Crystal & Case & Method & Remark & B–O nearest-neighbour bond length for charge +4 [Å] & B dopant offset from the lattice site at q = +4 [Å] & B–O nearest-neighbour bond length for charge +3 [Å] & B dopant offset from the lattice site at q = +3 [Å] & B–O nearest-neighbour bond length for charge 0 [Å] & B dopant offset from the lattice site at q = 0 [Å] \\
\hline
α-Ga$_2$O$_3$ & B replacing Ga & HSE06 & this charge state isn't settled & 1.39 & 0.97 & 1.42 & 0.87 & 1.41 & 0.81 \\